Task: estimate the BLYP result for V_O^0 (site 7 of 8) in SiO2 (silica) [#1] (in the silicon-rich limit, using a cell of 24 atoms) (remark: doubtful: it includes the strain energy of another functional's geometry).
Answer: energy of formation 0.89 eV

Q: What does r²SCAN+rVV10 give for Ga_Sc^0 in Sc3FeGa3Sn2 [#189] (relative to the pure elements, supercell of 27 atoms)?
A: The energy of formation is 2.41 eV.

Q: What does AM05 give for Ga_Sb^0 in GaB4P4Sb [#82] (relative to the pure elements, supercell of 40 atoms) (remark: doubtful: it includes the strain energy of another functional's geometry)?
A: The energy of formation is 1.59 eV.

Task: estimate the r²SCAN+rVV10 result for Cu_i^0 in YNiCuSi2 [#119] (relative to the pure elements, supercell of 25 atoms).
Answer: energy of formation 2.97 eV

Task: estimate the GGA-PBEsol result for a neutral Pb vacancy (site 1 of 2) in Pb4SnTe5 [Immm] (30-atom cell, from the pure elements).
Answer: energy of formation 1.65 eV

Q: What does LDA give for a neutral O vacancy (next to 2 Al and 1 In) in In2GaAlO6 [P1] (30-atom cell, from the pure elements) (remark: doubtful: it includes the strain energy of another functional's geometry)?
A: The energy of formation is 3.91 eV.

Q: What does r²SCAN+SOC give for a neutral Sb-on-Hf antisite in Hf3Ti7Ga3Sb3 [P-62m] (32-atom cell, from the pure elements) (remark: doubtful: it includes the strain energy of another functional's geometry)?
A: The energy of formation is 2.64 eV.

Q: What does MACE-MPA-0 (machine-learned potential) give for V_Al^0 in Au7CuAl2 [#139] (relative to the pure elements, supercell of 30 atoms)?
A: The energy of formation is 1.45 eV.

Task: estimate the GGA-PBEsol result for V_O^0 (site 1 of 3) in La6CO5 [#12] (relative to the pure elements, supercell of 36 atoms).
Answer: energy of formation 6.46 eV

Q: What does GGA-PBEsol give for V_Sc^0 (next to 6 Ag, 2 Cu and 6 Sc) in Sc6Ag5Cu [#71] (relative to the pure elements, supercell of 24 atoms)?
A: The energy of formation is 1.50 eV.

Task: estimate the LDA result for V_Mg^0 (site 2 of 2) in Mg2ScSbO6 [#146] (relative to the pure elements, supercell of 40 atoms) (remark: doubtful: it includes the strain energy of another functional's geometry).
Answer: energy of formation 9.74 eV

Task: estimate the SOGGA result for V_Sb^0 in Nb5Ga2Sb [#140] (relative to the pure elements, supercell of 32 atoms) (remark: doubtful: it includes the strain energy of another functional's geometry).
Answer: energy of formation 5.63 eV

Q: What does HSE give for a neutral F vacancy in NaAgF2 [P63/mmc] (32-atom cell, from the pure elements) (remark: doubtful: it includes the strain energy of another functional's geometry)?
A: The energy of formation is 4.28 eV.

Q: What does r²SCAN give for Zn_Rh^0 in CuZnRhO4 [#74] (relative to the pure elements, supercell of 28 atoms) (remark: doubtful: two programs disagree under PBEsol)?
A: The energy of formation is -0.11 eV.

Q: What does LDA give for Si_Al^0 in NaAlSi [#129] (relative to the pure elements, supercell of 24 atoms) (remark: doubtful: it includes the strain energy of another functional's geometry)?
A: The energy of formation is 0.58 eV.

Task: estimate the HSE result for V_N^0 in La2YGaN [#123] (relative to the pure elements, supercell of 30 atoms) (remark: doubtful: it includes the strain energy of another functional's geometry).
Answer: energy of formation 4.13 eV